Calculated properties

When an O vacancy occupied by a single H atom in a-InGaZnO4 (n = 45 electron-trap sites, EF = E_CBM) is calculated with HSE06 (relaxed in HSE06) (remark: a learned potential made the glass; not checked against measurements), the proportion of sites with equilibrium charge state +1 is 100 %.